DFT results

HSE06 (partly with r2SCAN force constants) + T-matrix and Boltzmann transport predicts that a N dopant on a Sb site in AlSb [F4̄3m, no. 216] (neutral defects at 1e20 cm⁻³) (remark: the same calculation in r2SCAN missed its lab check) has an average rate of phonon scattering by defects at 0.5 THz from bond-stiffness changes alone of 0.011 ns⁻¹, an average rate of phonon scattering by defects at 1 THz from bond-stiffness changes alone of 0.44 ns⁻¹, an average rate of phonon scattering by defects at 1.5 THz from bond-stiffness changes alone of 5.7 ns⁻¹, an average rate of phonon scattering by defects at 2 THz from bond-stiffness changes alone of 33 ns⁻¹ and an average rate of phonon scattering by defects at 3 THz from bond-stiffness changes alone of 120 ns⁻¹.